IrRu4Ni3 (P2/m)
functional: LDA
atomic volume: 12.3 Å^3/atom

CdZn2STe2 (C222, #21)
functional: HSE06
calculated minimum direct energy gap: 0.819 eV